Calculated properties

- zincblende AlAs (F-43m, no. 216), C–H defect pair (C(As)–H(i)), charge -2, C2v symmetry: RPBE at r2SCAN's lattice mean bond length d_H–Al from the defect H to its 2 nearest Al atoms (64-atom host supercell, 1×1×1 k-mesh) 1.817 Å, mean bond length d_C–Al from the defect C to its 4 nearest Al atoms (64-atom host supercell, 1×1×1 k-mesh) 2.004 Å